GGA-PBE predicts that the (001) facet of TiTe2 (titanium ditelluride) [#227] (10.8 Å thick) (remark: doubtful: it includes the strain energy of another functional's geometry) has a surface energy σ of 0.33 J m-2. PBEsol+D3(BJ) gives a (0001)-oriented corundum-type indium(III) sulfide surface (8.9 Å thick) a valence band maximum below the vacuum level of 6.82 eV. PET-MAD-S 1.6 (machine-learned potential) gives HfN3Zr2 [#12] a bulk modulus of 212 GPa. optB88-vdW predicts that a nanosheet of guanajuatite (bismuth(III) selenide) (N = 2 layers) has an E_vac − E_CBM of 4.43 eV. rigid-ion Morse (force field) predicts that the (001) surface of SnGeO4 [P-421m] (18.3 Å film) has a surface energy σ of 2.83 J m-2. TPSS gives a neutral Cd vacancy defect (Vac_Cd) in CdMg3O4 [#6] (32-atom supercell, referenced to the pure elements) (remark: doubtful: it includes the strain energy of another functional's geometry) a formation energy E_f of 4.83 eV. Experiment gives AlSb (F-43m) a hole mass of 0.4 m_e (zincblende, 300 K). r²SCAN gives B3 aluminum antimonide a hole effective mass (harmonic mean over directions) of 0.197 m_0. MACE-MPA-0 (machine-learned potential) gives Ge2O6TiZr [#107] a volume per atom of 14.2 Å3/atom. r²SCAN gives the (100) facet of NbO2 (niobium dioxide) [#12] (6.1 Å thick) a workfunction of 2.71 eV. GGA-PBEsol gives Al3As4In2P [#44] a hole effective mass (harmonic mean over directions) of 0.351 m_0 and a ΔE_mix vs. Imm2 In2Al3P5 and Imm2 In2Al3As5 of 0.133 meV per atom. LDA predicts that a substitutional Zn impurity at the In site (Zn_In) in CuPt-ordered GaInSb2 (25% Zn doping, in-plane biaxial strain of -1.5%, (0001) orientation (pseudocubic {111})) has a calculated electronic gap between occupied and empty levels of 0.000 eV. GGA-PBE gives CdS5SeZn5 [#156] a calculated max. energy gap near E_F of 1.199 eV and a calculated electronic gap between occupied and empty levels of 1.199 eV. GGA-PBE gives neutral interstitial Si (Si_i) in Si2TiZr [#31] (cell size N_atoms = 32) a D(E) averaged from about 0.4 eV below to about 0.4 eV above E_F of 0.434 states/eV per atom. GLLB-SC predicts that a (11-20)-oriented Si5Sn surface [#156] (8.0 Å layer with hydrogen surface passivation) has a calculated lowest direct bandgap of 1.903 eV. optB86b-vdW gives a neutral O vacancy defect (Vac_O) (site 2 of 4) in O8Ti3Zr [#10] (cell size N_atoms = 48) a calculated max. energy gap near E_F of 2.265 eV and a calculated electronic gap between occupied and empty levels of 0.000 eV. PBE+D3(BJ) gives SSb2Se2 [#62] a hole effective mass (harmonic mean over directions) of 0.505 m_0 and a ΔE_mix vs. Pnma Sb2Se3 and Pnma Sb2S3 of 7.958 meV per atom.